compound & space group & functional & mean separation ⟨d⟩ between silicon and its 4 closest neighbors [angstrom] \\
\hline
Mg$_{4}$SiGe$_{3}$N$_{8}$ & P1, triclinic & GGA-PBE & 1.777 \\